Simulation summary

Crystal & Space group & Case & Functional & Remark & Result \\
\hline
4H-SiC & P6$_3$mc, #186 & Si–Mg complex (Si$_{C}$–Mg$_{Si}$), on the quasi-cubic site of C and the quasi-cubic site of Si, net spin 0 μB at charge 0 and 1 μB at charge -1 & DD-r2SCAN & such barriers missed their lab check, and real ones can be far lower & classical electron capture barrier at charge 0 from the configuration coordinate diagram 1.69 eV; Marcus barrier for electron capture in charge state 0 1.79 eV; classical h⁺ capture barrier (CCD curve crossing, q$_{initial}$ = -1) 1.56 eV; ΔE$_b$ for h⁺ capture (Marcus), initial charge state -1 0.96 eV \\
beta-Ga2O3 & C2/m & interstitial O, net spin 1 μB at charge -1 and 0 μB at charge -2, in a metastable form at charge -2 & HISS & one charge is never the lowest (negative U); one vibration describes it poorly; the host also self-traps holes; from an extrapolated curve; such barriers missed their lab check, and real ones can be far lower & classical h⁺ capture barrier (CCD curve crossing, q$_{initial}$ = -2) 0.61 eV \\